Task: estimate the r²SCAN+rVV10 result for HfTeS4 in #10.
Answer: stiffness matrix element C46 -4.7 GPa

Q: What does r2SCAN meta-GGA give for Ga2CuY2Ge in #187?
A: The interband ε2 averaged over 800–2500 nm is 24.

Task: estimate the r2SCAN meta-GGA result for TcSc2Na2O6 in #12.
Answer: atomic volume 12.5 A^3/atom

Q: What does r2SCAN meta-GGA give for Pd3TiCa2As4 in #115?
A: The occupation n_3d per Ti atom is 2.9, the centroid of the occupied Ti 3d PDOS (EF = 0) is -2.06 eV, the occupation n_4d per Pd atom is 9.3, the centroid of the occupied Pd 4d PDOS (EF = 0) is -3.56 eV, the occupation n_4s per As atom is 1.7 and the centroid of the occupied As 4s PDOS (EF = 0) is -11.55 eV.